Computed values

At the HSE06 level, Ru in an interstitial position in monoclinic HfO2 (net charge +1, spin state S = 1/2, defect symmetry ~Ci) shows a sum of Hf atomic spin populations of -0.01 electrons, a sum of O atomic spin populations of 0.15 electrons and a sum of Ru atomic spin populations of 0.86 electrons.